Calculated properties

At the r2SCAN+rVV10 level, the reaction N2H4 → NHNH2* + H* (dissociative adsorption) on bare Si(100), with buckled dimers (p(2×2)) (calculated in a cell of 1.18 square nanometers) shows a length of the newly formed H–Si bond in the product of 1.49 Å and a length of the newly formed N–Si bond in the product of 1.73 Å.

According to r2SCAN+rVV10, the reaction SiH2* → SiH* + H* (decomposition of an adsorbed fragment; the group's H moves to a surface Si atom that is two bonds from its site) bridging the two atoms of one dimer (Si and Si) on otherwise clean Si(001)-2×1 in which one Ge atom sits in the nearest like top site that has no bond to the site (cell cross-section 2.36 nm² parallel to the surface) (remark: the path was followed in a higher electronic state) has a H-Si bond length of the newly formed bond in the product of 1.49 Å.